Simulation summary

When rock-salt ScN (Fm-3m) is calculated with DFT-r2SCAN, the Voigt–Reuss–Hill shear modulus is 169.1 GPa, the VRH Young's modulus is 401.7 GPa, the elastic modulus C11 is 422.5 GPa, the elastic modulus C12 is 110.7 GPa and the elastic modulus C44 is 178.4 GPa.
We ran GFN1-xTB (tight binding) on In3P2As (#9) and found that its Voigt–Reuss–Hill shear modulus is 21.10 GPa and its VRH Young's modulus is 56.90 GPa.
When tetragonal WO3 (#129) is calculated with PET-MAD-S 1.6 (machine-learned potential), the Voigt–Reuss–Hill shear modulus is 85.61 GPa, the VRH Young's modulus is 215.0 GPa, the elastic modulus C11 is 308.7 GPa, the elastic modulus C12 is 168.5 GPa, the elastic modulus C13 is 82.62 GPa and the elastic modulus C33 is 156.7 GPa.
We ran PET-OMat-S (machine-learned potential) on HfCrN2 (#187) and found that its Voigt–Reuss–Hill shear modulus is 153.4 GPa, its VRH Young's modulus is 390.7 GPa, its elastic modulus C11 is 427.8 GPa, its elastic modulus C12 is 161.4 GPa, its elastic modulus C13 is 192.8 GPa and its elastic modulus C33 is 720.0 GPa.
In experiments on PbS (Fm-3m), the shear modulus is 34.3 GPa (treated as isotropic solid), the Young's modulus is 70.4 GPa (ultrasonic pulse echo), the C11 is 124 GPa (galena, 298 K), the C12 is 28.9 GPa (galena, 298 K) and the C44 is 25 GPa (galena, single crystal, 298 K). When galena (PbS) (Fm-3m) (started as rocksalt) is calculated with DFT-PBEsol, the Voigt–Reuss–Hill shear modulus is 33.25 GPa, the VRH Young's modulus is 84.28 GPa, the elastic modulus C11 is 149.6 GPa, the elastic modulus C12 is 15.85 GPa and the elastic modulus C44 is 19.98 GPa.
We ran PET-OMat-S (machine-learned potential) on Nd2Au2GaBi (#187) and found that its Voigt–Reuss–Hill shear modulus is 31.60 GPa, its VRH Young's modulus is 81.87 GPa, its elastic modulus C11 is 135.7 GPa, its elastic modulus C12 is 67.65 GPa, its elastic modulus C13 is 43.58 GPa and its elastic modulus C33 is 68.75 GPa.
When CuI (F-43m) is measured, the C11 is 45.1 GPa (sphalerite), the C12 is 30.7 GPa (sphalerite) and the C44 is 18.2 GPa (sphalerite). When γ-CuI (#216) is calculated with revTPSS, the Voigt–Reuss–Hill shear modulus is 13.96 GPa, the VRH Young's modulus is 37.86 GPa, the elastic modulus C11 is 54.61 GPa, the elastic modulus C12 is 38.63 GPa and the elastic modulus C44 is 20.28 GPa.
When CoPtNi2Si4 (#11) is calculated with SevenNet-0 (machine-learned potential), the Voigt–Reuss–Hill shear modulus is 46.50 GPa, the VRH Young's modulus is 127.9 GPa, the Poisson's ratio (Voigt–Reuss–Hill average) is 0.375, the longitudinal acoustic velocity (polycrystalline average) is 5.455 km/s, the speed of sound (shear waves, polycrystal) is 2.438 km/s and the θD^el is 349.7 K.
We ran SevenNet-l3i5 (machine-learned potential) on CrSeO4 (#15) and found that its Voigt–Reuss–Hill shear modulus is 12.52 GPa and its VRH Young's modulus is 28.97 GPa.
We ran SevenNet-l3i5 (machine-learned potential) on PtCoGe2 (#26) and found that its Voigt–Reuss–Hill shear modulus is 37.81 GPa and its VRH Young's modulus is 104.2 GPa.
We ran DFT-PBEsol on Cu2GaInO4 (#164) and found that its Voigt–Reuss–Hill shear modulus is 43.61 GPa, its VRH Young's modulus is 119.0 GPa, its elastic modulus C11 is 188.2 GPa, its elastic modulus C12 is 86.27 GPa and its elastic modulus C13 is 110.7 GPa.
When Co (Fm-3m) is measured, the Young's modulus is 199.7 GPa (β (fcc), 298 K). When Co (P63/mmc) is measured, the shear modulus is 80 GPa (298 K). We ran PET-OMat-S (machine-learned potential) on fcc Co and found that its Voigt–Reuss–Hill shear modulus is 97.31 GPa, its VRH Young's modulus is 244.9 GPa and its energy relative to hcp is 17.66 meV/atom.
When Ni2AuAg (#25) is calculated with MACE-MPA-0 (machine-learned potential), the Voigt–Reuss–Hill shear modulus is 44.25 GPa, the VRH Young's modulus is 119.2 GPa, the Poisson's ratio (Voigt–Reuss–Hill average) is 0.347, the longitudinal acoustic velocity (polycrystalline average) is 3.973 km/s, the speed of sound (shear waves, polycrystal) is 1.924 km/s and the θD^el is 263.0 K.
When Y2InN3 (#71) is calculated with PET-MAD-S 1.6 (machine-learned potential), the Voigt–Reuss–Hill shear modulus is 98.12 GPa, the VRH Young's modulus is 246.8 GPa, the Poisson's ratio (Voigt–Reuss–Hill average) is 0.258, the longitudinal acoustic velocity (polycrystalline average) is 6.739 km/s, the speed of sound (shear waves, polycrystal) is 3.850 km/s and the θD^el is 528.6 K.
When GeSi3O8 (#71) is calculated with DFT-PBE, the Voigt–Reuss–Hill shear modulus is 174.8 GPa and the VRH Young's modulus is 425.4 GPa.
We ran PET-MAD-S 1.6 (machine-learned potential) on MgCd2HgTe4 (#38) and found that its Voigt–Reuss–Hill shear modulus is 10.49 GPa and its VRH Young's modulus is 28.79 GPa.
When B1 InN (with the lattice vectors of HfN) is calculated with DFT-PBE, the Voigt–Reuss–Hill shear modulus is 132.9 GPa, the VRH Young's modulus is 341.4 GPa, the elastic modulus C11 is 442.5 GPa, the elastic modulus C12 is 175.7 GPa and the elastic modulus C44 is 132.5 GPa.
We ran SevenNet-l3i5 (machine-learned potential) on BiRuAl2O6 (R3) and found that its Voigt–Reuss–Hill shear modulus is 73.28 GPa, its VRH Young's modulus is 191.3 GPa, its elastic modulus C11 is 302.0 GPa, its elastic modulus C12 is 150.3 GPa, its elastic modulus C13 is 94.70 GPa and its elastic modulus C33 is 222.6 GPa.
We ran SevenNet-0 (machine-learned potential) on RuTa3O8 (#148) and found that its Voigt–Reuss–Hill shear modulus is 68.16 GPa, its VRH Young's modulus is 185.8 GPa, its elastic modulus C11 is 310.9 GPa, its elastic modulus C12 is 194.0 GPa, its elastic modulus C13 is 164.5 GPa and its elastic modulus C33 is 374.3 GPa.
When Ga3PAs2 (#156) is calculated with GFN1-xTB (tight binding), the Voigt–Reuss–Hill shear modulus is 31.59 GPa, the VRH Young's modulus is 80.76 GPa, the elastic modulus C11 is 108.0 GPa, the elastic modulus C12 is 41.12 GPa, the elastic modulus C13 is 33.65 GPa and the elastic modulus C33 is 113.5 GPa.
As measured, AlAs (F-43m) has a shear modulus of 44 GPa, a Young's modulus of 116 GPa, a Poisson's ratio of 0.3 (zincblende), a Vickers hardness of 5 GPa (zincblende) and a longitudinal speed of sound of 5.7 km/s (approximate, derived from GaAs/AlAs superlattice line frequencies with elastic model, along growth axis, Raman folded acoustic phonons). We ran GFN1-xTB (tight binding) on zinc blende AlAs (#216) and found that its Voigt–Reuss–Hill shear modulus is 27.43 GPa, its VRH Young's modulus is 72.35 GPa, its structural energy difference relative to the Pa-3 form is -17.55 meV/atom, its Poisson's ratio (Voigt–Reuss–Hill average) is 0.319, its empirical-model Hv is 4.141 GPa and its longitudinal acoustic velocity (polycrystalline average) is 5.145 km/s.
We ran SevenNet-l3i5 (machine-learned potential) on CuFe2Se4 (#227) and found that its Voigt–Reuss–Hill shear modulus is 24.57 GPa, its VRH Young's modulus is 67.23 GPa, its elastic modulus C11 is 114.6 GPa, its elastic modulus C12 is 70.03 GPa, its elastic modulus C44 is 26.24 GPa and its Poisson's ratio (Voigt–Reuss–Hill average) is 0.368.
When Hf3TiN4 (#65) is calculated with PET-MAD-S 1.6 (machine-learned potential), the Voigt–Reuss–Hill shear modulus is 136.8 GPa, the VRH Young's modulus is 342.3 GPa, the Poisson's ratio (Voigt–Reuss–Hill average) is 0.252, the longitudinal acoustic velocity (polycrystalline average) is 5.885 km/s, the speed of sound (shear waves, polycrystal) is 3.390 km/s and the θD^el is 501.6 K.
Experiment gives PbZrO3 (Pm-3m) a C11 of 180.3 GPa (cubic perovskite, single crystal, paraelectric phase, softened close to the antiferroelectric transition temperature, Brillouin light scattering) and a C44 of 71.3 GPa (cubic perovskite, single crystal, paraelectric phase, about 151 K above the antiferroelectric transition, Brillouin light scattering). When cubic PbZrO3 (#221) is calculated with DFT (LDA), the Voigt–Reuss–Hill shear modulus is 86.10 GPa, the VRH Young's modulus is 223.1 GPa, the elastic modulus C11 is 356.5 GPa, the elastic modulus C12 is 94.26 GPa and the elastic modulus C44 is 64.56 GPa.
When PbSnSe2 (#166) (with the lattice vectors of PbSnS2) is calculated with PET-OMat-S (machine-learned potential), the Voigt–Reuss–Hill shear modulus is 24.85 GPa, the VRH Young's modulus is 67.27 GPa, the elastic modulus C11 is 109.7 GPa, the elastic modulus C12 is 46.13 GPa, the elastic modulus C13 is 71.96 GPa and the elastic modulus C33 is 89.46 GPa.
When BaSrZrTiO6 (#47) is calculated with MACE-MPA-0 (machine-learned potential), the Voigt–Reuss–Hill shear modulus is 89.08 GPa, the VRH Young's modulus is 224.8 GPa, the Poisson's ratio (Voigt–Reuss–Hill average) is 0.262, the longitudinal acoustic velocity (polycrystalline average) is 7.080 km/s, the speed of sound (shear waves, polycrystal) is 4.021 km/s and the θD^el is 554.0 K.
When YMg3Si2 (#191) is calculated with PET-OMat-S (machine-learned potential), the Voigt–Reuss–Hill shear modulus is 33.46 GPa, the VRH Young's modulus is 84.50 GPa, the elastic modulus C11 is 88.95 GPa, the elastic modulus C12 is 34.93 GPa, the elastic modulus C13 is 42.15 GPa and the elastic modulus C33 is 128.3 GPa.
We ran PET-MAD-S 1.6+D3(BJ) (machine-learned potential) on In3Ga2AlP6 (#8) and found that its Voigt–Reuss–Hill shear modulus is 37.74 GPa, its VRH Young's modulus is 96.59 GPa, its Poisson's ratio (Voigt–Reuss–Hill average) is 0.280, its empirical-model Hv is 5.699 GPa, its longitudinal acoustic velocity (polycrystalline average) is 5.384 km/s and its speed of sound (shear waves, polycrystal) is 2.977 km/s.
When ScAlP2 (#156) is calculated with PET-OMat-S (machine-learned potential), the Voigt–Reuss–Hill shear modulus is 15.00 GPa, the VRH Young's modulus is 41.88 GPa, the elastic modulus C11 is 91.52 GPa, the elastic modulus C12 is 48.18 GPa, the elastic modulus C13 is 55.88 GPa and the elastic modulus C33 is 104.6 GPa.
When Hf2N2S (#194) is calculated with PET-MAD-S 1.6 (machine-learned potential), the Voigt–Reuss–Hill shear modulus is 61.95 GPa, the VRH Young's modulus is 165.6 GPa, the elastic modulus C11 is 270.7 GPa, the elastic modulus C12 is 168.7 GPa, the elastic modulus C13 is 93.35 GPa and the elastic modulus C33 is 275.8 GPa.
When Tl2Ga2SeTe3 (#65) is calculated with PET-OMAD-S (machine-learned potential), the Voigt–Reuss–Hill shear modulus is 13.95 GPa, the VRH Young's modulus is 35.75 GPa, the frequency of the highest optical mode at Γ in the computed cell is 239.4 cm-1, the relative energy E_rel (reference: Fmm2 ordering) is -1.364 meV/atom, the Poisson's ratio (Voigt–Reuss–Hill average) is 0.282 and the longitudinal acoustic velocity (polycrystalline average) is 2.498 km/s.
When Cd4Zn4S7Se (P3m1) is calculated with PET-OMat-S (machine-learned potential), the Voigt–Reuss–Hill shear modulus is 22.35 GPa, the VRH Young's modulus is 59.33 GPa, the elastic modulus C11 is 84.93 GPa, the elastic modulus C12 is 43.23 GPa, the elastic modulus C13 is 37.99 GPa and the elastic modulus C33 is 109.5 GPa.